An O atom (bonded to 2 In, 1 Ga and 1 Zn at 1.88 to 2.28 Å) (the higher in coupling of 2 such) in In-Ga-Zn oxide (amorphous, 3:1:1 metal atomic ratio) (no defects, quench #2) was studied in r2SCAN with semicore states (remark: such values missed their lab check; a learned potential made the glass), where its ¹⁷O quadrupole coupling constant (C_Q) equals 2.94 MHz.